Calculated properties

dried amorphous SiO2, with strained, exposed Si and 1.4 free OH per nm², C atom (in C4F6; bonded to 2 C and F) of reacted hexafluorobutadiene (inserted into a surface Si-O bond), coverage 0.69 per nm² | r²SCAN ΔSCF on r²SCAN+rVV10 geometries (remark: its lab check passed, but had no case like this; one small patch, and a learned potential made the glass; the surface is metastable, as it has a lower form; other products may be lower) | C 1s core ionization energy (relative to the vacuum level of the surface with no adsorbate, calibrated using one experimental peak) 293.35 eV